Calculated properties

At the r2SCAN+U level, HoFeO3 (Pnma) shows an electron effective mass along the a axis of 2.2 mₑ, an electron effective mass along [001] of 5.2 mₑ and an electron effective mass along the b axis of 7.0 mₑ.
At the r2SCAN+rVV10 level, intermetallic BaSr$_{3}$Pd (P-1) shows a V$_{zz}$ at the Ba nucleus of -3.71 ×10²¹ V/m², an asymmetry parameter η of the Ba EFG tensor of 0.46, a Ba quadrupolar coupling constant C$_{Q}$ (absolute value) of 21.2 MHz and a frequency of the uppermost Ba NQR line of 11.0 MHz.
According to r2SCAN+rVV10 shifted to the HSE06 gap, the lithium thallium zirconium selenide LiTlZrSe$_{3}$ (P2$_{1}$/m) has a n (λ = 589 nm, E at 4° to a) of 3.13, an index of refraction at 589 nm almost perpendicular to the ab-plane of 3.52 and a refractive index along the b axis at 589 nm of 4.36.
According to DFT-r2SCAN, intermetallic TaVCo (Amm2) has a C$_{11}$ of 374 GPa, a C$_{12}$ of 144 GPa, a C$_{13}$ of 150 GPa, a C$_{22}$ of 315 GPa, a C$_{23}$ of 148 GPa and a C$_{33}$ of 309 GPa.